Computed values

| Formula | Case | Theory | Remark | Result |
|---|---|---|---|---|
| decomposition HCOOH* → HCO* + OH* at 1.7 (EtCp) nm⁻² precoverage on Rh(211) | simulation cell of 1.78 nm² in the surface plane | RPBE//rev-vdW-DF2 | not checked against measurements | reaction energy (each species adsorbed separately) -0.54 eV |
| O transfer from adsorbed HCOOH to the surface, leaving adsorbed CHOH, on Ir(111) already bearing 1.9 MeCp ligands per square nanometer | simulation cell of 1.61 nm² in the surface plane | RPBE//rev-vdW-DF2 | not checked against measurements | reaction energy (each species adsorbed separately) 0.37 eV |
| RuAl(110) with 4.0 Cl per nm² on its terrace | etch step *RuCl + *Cl → RuCl2(g) (the Ru is an adatom, and takes Cl from the terrace), 1.00 nm² cell | r²SCAN+rVV10 | not checked against measurements; its electronic state is in doubt; r2SCAN+rVV10's magnetism here may be an artefact; the open-shell product is less sure | reaction energy (to the separated products) 4.76 eV; desorption energy of the gaseous product (from its lowest adsorbed form found) 4.48 eV |
| reaction AlH2(N(CH3)2)* → AlH(N(CH3)2)* + H* on Al-terminated D023-ZrAl3(110) | - | r²SCAN+rVV10//rev-vdW-DF2 | this method puts whole depositions too far uphill | reaction energy (each species adsorbed separately) 0.16 eV |
| ScF3(100) at its sixfold site | ligand transfer F* + SiCl2(CH3)2 → Cl* + SiFCl(CH3)2, which hands Cl to a top Sc atom (originally bonded to 6 F), 1.62 nm² cell | r²SCAN+rVV10 | not checked against measurements; other bonds change too | reaction energy (from the separated reactants to the separated products) -0.37 eV; reaction energy (from the separated reactants to the adsorbed products, before desorption) -1.39 eV; desorption energy of the gaseous product 1.03 eV |
| Si(001) 2x1 (rest of the surface covered with H) | reaction Br* + H* → HBr(g) (recombinative desorption) at facing atoms of two dimer rows (Si-Br and Ge-H), periodic cell with a 2.36 nm² cross section | r²SCAN+rVV10 | not checked against measurements | reaction energy (to the separated products) 2.98 eV |
| the reaction AlH(CH3)2* → Al(CH3)2* + H* on Al/Ni-terminated NiAl(110) precovered with 22.4 Ni per nm² | 0.94 nm² cell | r²SCAN+rVV10//rev-vdW-DF2 | this method puts whole depositions too far uphill; the surface itself rearranges; may include the slab's own magnetism; the program warned about an electronic state; the layer rearranges into a higher form than its reference, and a lower one may exist; an adsorbed state may be short-lived; it may split as it lands | reaction energy (each species adsorbed separately) -0.25 eV |
| reaction Al(iPr-amd)(CH3)2* → Al(iPr-amd)(CH3)* + CH3* on Al-terminated Ni2Al3(10-11) | iPr-amd: N,N'-diisopropylacetamidinate | optB88-vdW//rev-vdW-DF2 | this method puts whole depositions too far uphill | reaction energy (each species adsorbed separately) -0.86 eV |
| step H2O* + Cl* → HCl* + OH* on Mo(110) with a preadsorbed Cl coverage of 8.9 nm⁻² | simulation cell of 1.12 nm² in the surface plane | optB88-vdW//rev-vdW-DF2 | not checked against measurements; the layer rearranges into a higher form than its reference, and a lower one may exist | reaction energy (each species adsorbed separately) -0.21 eV |
| CH3C* → CH2C* + H* on Al/Cu-terminated θ-CuAl2(101) | - | r²SCAN+rVV10//rev-vdW-DF2 | not checked against measurements; the surface itself rearranges | reaction energy (each species adsorbed separately) 0.10 eV |
| α-cristobalite SiO2(101) with 4.9 single silanols per nm² | reaction Mg-O-H* + ZrCl4 → Mg-O-ZrCl3* + HCl (next cycle's ligand exchange; following O-H* + MgCp2 → O-Mg(C5H5)* + CpH and then O-Mg(C5H5)* + H2O → O-Mg(OH)* + CpH; the grafted Mg is bonded to two O and one OH of the surface), 1.63 nm² cell | HSE06-D3(BJ)//r²SCAN+rVV10 | not checked against measurements; the reference surface relaxed to a lower form; the starting fragment isn't quite the equation's; the surface rearranged as it relaxed | reaction energy (from the separated reactants to the separated products) -0.39 eV |
| Ge(110) covered by 1 ML H (one per top Ge atom) | etch step (*Ge)(*GeH)2GeBr + Br2(g) → (*Ge)(*GeH)GeBr2 + *GeHBr (Br2 breaking the Ge-Ge chain bond), lateral cell area of 1.36 nm² | r²SCAN+rVV10 | not checked against measurements; a ligand bridges two atoms, which the equation doesn't show; other bonds change too | reaction energy (from the separated reactants to the product) 0.03 eV |
| the reaction Al(N(CH3)2)3I* → Al(N(CH3)2)2I* + N(CH3)2* on Al/Cu-terminated η2-CuAl(001) (axes b < c < a) | - | RPBE//rev-vdW-DF2 | this method puts whole depositions too far uphill | reaction energy (each species adsorbed separately) -0.57 eV |
| surface reaction HCHO_ads → CH2_ads + O_ads on Ru(0001) with 11.8 × 10¹⁴ cm⁻² of preadsorbed F | simulation cell of 1.02 nm² in the surface plane | optB88-vdW//rev-vdW-DF2 | not checked against measurements | reaction energy (each species adsorbed separately) 0.82 eV |